{"compound": "CH3OH* → CH2OH* + H* on Ir(111) precovered with 7.8 Cl/nm²", "system": "1.03 nm² surface supercell", "method": "rev-vdW-DF2", "remark": "the barrier may be too high, as the path starts above the reactants' lowest state; the layer rearranges into a higher form than its reference, and a lower one may exist; the search may have missed a lower arrangement of the layer", "C–H distance in the transition state, breaking bond [Å]": 1.68, "magnitude of the TS imaginary frequency with the slab atoms held fixed [cm⁻¹]": 559, "net adsorbate charge at the transition state from Bader analysis [e]": 0.25, "ZPE(TS) − ZPE(reactant state) [eV]": -0.14}